Calculated properties

| Compound | Symmetry | Case | Functional | Remark | Result |
|---|---|---|---|---|---|
| Ba$_{3}$(BO$_{3}$)As | P6$_{3}$/mmc, No. 194 | Se$_{\mathrm{As}}$ defect, defect formation energy minimized over growth conditions | r2SCAN with HSE06 band edges | further charges may be stable | energy of defect formation with the Fermi level at the gap centre -0.18 eV |
| Y$_{2}$ScPd | P4/mmm, No. 123 | - | r2SCAN meta-GGA | - | average Bader charge of Sc -0.25 e |
| glassy Nb$_{2}$O$_{5}$ | - | Co$_{\mathrm{Nb}}$ defect, site-to-site average | HSE06 hybrid DFT | this method failed its lab check; a learned potential made the glass; only 1 of 6 sites gave a value | effective correlation energy U_eff at q = -3 2.62 eV |
| Fd-3m C(111) on R-3m Bi2Se3(0001) | - | - | r2SCAN+rVV10 | - | shortest distance across the interface 3.18 Å |
| V$_{2}$FePd | P4/mmm, No. 123 | - | r2SCAN + spin-orbit coupling | - | μ$_{orb}$ of Fe (spins ∥ c) 0.027 Bohr magnetons; local orbital moment on Fe for spin quantisation along the a axis 0.020 Bohr magnetons |
| MgVCo$_{2}$ | P4/mmm, No. 123 | - | r2SCAN + spin-orbit coupling | - | magnetic anisotropy energy density -0.42 MJ/m³; anisotropy energy E$_{ani}$ -0.069 meV per magnetic atom |
| Co$_{2}$Pt | I4/mmm, No. 139 | - | r2SCAN meta-GGA | - | modulus of rigidity 106 GPa; E 276 GPa; universal anisotropic index 0.93 |
| Ti$_{3}$WIr$_{2}$ | P4/mmm, No. 123 | 193Ir Mössbauer parameters | r2SCAN meta-GGA | - | iridium quadrupole splitting Δ -2.97 mm/s; iridium electric field gradient (V$_{zz}$) -19.3 ×10²¹ V/m²; asymmetry parameter of the electric field gradient at Ir 0.00 |
| Ba2LaPdO6 | Fm-3m | - | HSE06 hybrid DFT | - | theoretical bandgap energy 0.5 eV |
| CuNbO$_{3}$ | C2/m, No. 12 | C$_{\mathrm{O}}$ defect, Wyckoff 4i, x = 0.13, y = 0, z = 0.44, growth conditions giving the defect its lowest formation energy | r2SCAN with HSE06 band edges | - | formation energy E$_{f}$ of the defect with charge +4 for a Fermi level at the top of the valence band 3.26 eV; formation energy E$_{f}$ of the defect with charge +3 for a Fermi level at the top of the valence band 4.04 eV; formation energy E$_{f}$ of the defect with charge +2 for a Fermi level at the top of the valence band 5.01 eV; formation energy E$_{f}$ of the defect with charge 0 for a Fermi level at the top of the valence band 7.51 eV; formation energy E$_{f}$ of the defect with charge -2 for a Fermi level at the top of the valence band 8.73 eV |
| BaHgPdF$_{6}$ | C2, No. 5 | - | r2SCAN meta-GGA | - | absolute value of the nuclear quadrupole coupling constant of mercury 321 MHz; highest nuclear quadrupole resonance frequency of mercury 162 MHz |
| LaMg$_{3}$As$_{3}$ | P6$_{3}$/mmc, No. 194 | n-type conduction | HSE06 + spin-orbit coupling | - | (PF/τ)_max (300 K) 15 ×10¹⁰ W/(m K² s); (PF/τ)_max (600 K) 38 ×10¹⁰ W/(m K² s); (PF/τ)_max (900 K) 60 ×10¹⁰ W/(m K² s) |
| La7IrI12 | R-3 | - | r2SCAN+rVV10 | - | iridium electric field gradient (V$_{zz}$) 46.4 ×10²¹ V/m²; asymmetry parameter of the electric field gradient at Ir 0.25; absolute value of the nuclear quadrupole coupling constant of iridium 916 MHz; highest nuclear quadrupole resonance frequency of iridium 463 MHz |
| Mg$_{3}$Ir$_{4}$Si | I4/mmm, No. 139 | - | r2SCAN meta-GGA | - | iridium electric field gradient (V$_{zz}$) -3.57 ×10²¹ V/m²; asymmetry parameter of the electric field gradient at Ir 0.41; absolute value of the nuclear quadrupole coupling constant of iridium 70.3 MHz; highest nuclear quadrupole resonance frequency of iridium 36.1 MHz |
| MgCoMn$_{3}$O$_{8}$ | Cm, No. 8 | - | r2SCAN+U | - | bulk modulus 136 GPa |
| La$_{2}$Co$_{3}$IrP$_{4}$ | P-4m2, No. 115 | 193Ir Mössbauer parameters | r2SCAN meta-GGA | - | iridium quadrupole splitting Δ -0.58 mm/s; iridium electric field gradient (V$_{zz}$) -3.73 ×10²¹ V/m²; asymmetry parameter of the electric field gradient at Ir 0.00 |
| Sc$_{2}$FePt$_{3}$Si$_{4}$ | P-4m2, No. 115 | - | r2SCAN meta-GGA | - | antiferromagnetic transition temperature 273 K; lowest spin-wave speed c$_{min}$ 38 km s⁻¹ |
| GaTiSbO$_{6}$ | P4$_{2}$nm, No. 102 | - | r2SCAN + spin-orbit coupling | - | electrical conductivity per relaxation time σ/τ of the undoped material at 900 K 1e-05 ×10¹⁸ per Ω m s |
| 2H-germanium | - | - | HSE06 + spin-orbit coupling | - | electrical conductivity per relaxation time σ/τ of the undoped material at 300 K 0.0029 ×10¹⁸ per Ω m s; electrical conductivity per relaxation time σ/τ of the undoped material at 600 K 0.14 ×10¹⁸ per Ω m s; electrical conductivity per relaxation time σ/τ of the undoped material at 900 K 0.77 ×10¹⁸ per Ω m s |
| Sr$_{5}$In$_{2}$Ga | Pbam, No. 55 | - | r2SCAN meta-GGA | - | indium electric field gradient (V$_{zz}$) -12.2 ×10²¹ V/m²; asymmetry parameter of the electric field gradient at In 0.23; absolute value of the nuclear quadrupole coupling constant of indium 228 MHz; highest nuclear quadrupole resonance frequency of indium 37.9 MHz; gallium electric field gradient (V$_{zz}$) -5.67 ×10²¹ V/m²; asymmetry parameter of the electric field gradient at Ga 0.76 |
| Mg$_{2}$ZnN$_{2}$ | I4/mmm, No. 139 | Cr$_{\mathrm{Mg}}$ defect, in equilibrium with the host's decomposition products | r2SCAN with HSE06 band edges | further charges may be stable | formation energy E$_{f}$ of the defect with charge +4 for a Fermi level at the top of the valence band 0.18 eV |
| tin(IV) fluoride | I4/mmm, No. 139 | Ni$_{\mathrm{Sn}}$ defect | r2SCAN+rVV10 with HSE06 band edges | - | E$_{CBM}$ - E(2-/-) 0.67 eV |
| NbV$_{2}$Sn | Ama2, No. 40 | - | r2SCAN + spin-orbit coupling | - | orbital contribution to the Nb magnetic moment with spins oriented along [−0.61 1 0] -0.008 Bohr magnetons |
| CoPtGa2 | P4/mmm | - | r2SCAN + spin-orbit coupling | - | magnetic anisotropy energy density -0.14 MJ/m³; anisotropy energy E$_{ani}$ -0.045 meV per magnetic atom |